PBEsol predicts that a 2D slab of ZnIn2S4 (remark: doubtful) has a work function of 6.55 eV.
PBEsol gives the YRhAl4Ge2 (11-20) surface (#166) (10.2 Å slab) a work function of 4.23 eV.
r2SCAN gives the BaLa5Sb6 (010) surface (#12) (6.9 Å slab) a work function of 3.79 eV.
r2SCAN gives a (101)-oriented film of Mg5PdAg4 (≈13-Å-thick layer, film plane {510} in the underlying cubic frame, outermost Ag exchanged for Li) a work function of 3.27 eV.
WC predicts that the CuSnSb (110) surface (#216) (6.9 Å slab) has a work function of 4.33 eV.
optPBE-vdW predicts that the In2Te (001) surface (#12) (18.5 Å slab) has a work function of 4.37 eV.
r2SCAN gives the RhCo5Ni2 (100) surface (#59) (8.1 Å slab) a work function of 4.89 eV.
PBEsol predicts that the HfZrTi2N4 (11-20) surface (#166) (4.7 Å slab) has a work function of 3.25 eV.
PBEsol predicts that the NbMoCo4 (10-10) surface (#164) (4.0 Å slab) has a work function of 4.28 eV.
PBEsol gives the Mg2Rh3Ge2 (10-11) surface (#166) (10.9 Å slab) a work function of 4.21 eV.
HSE06 gives the Mg8AuAl2 (001) surface (#71) (7.1 Å slab) a work function of 3.99 eV.
HSE06 predicts that the Ru3Co2Ni2 (010) surface (#8) (5.1 Å slab) (remark: doubtful: the run may have ended in a false, metastable or unconverged electronic or spin state) has a work function of 4.16 eV.
r2SCAN gives the Pt7Ag4 (001) surface (#12) (20.1 Å slab) a work function of 5.46 eV.
PBEsol predicts that the (11-20) surface of CaRhSb2 (R3m) (8.5 Å film) has a work function of 3.90 eV.
WC gives a (110)-oriented film of WRh (approximately 8 Å thick, {100} in cubic notation) a work function of 4.83 eV.
vdW-DF3-opt1 gives the SrMg2Pt (11-20) surface (#160) (6.9 Å slab) a work function of 3.03 eV.